crystal, space group, method, lowest optical-branch frequency at the BZ center (negative for an imaginary mode) [1/cm]
Ni5Ag, Cmmm, PET-OMat-S (machine-learned potential), 131.1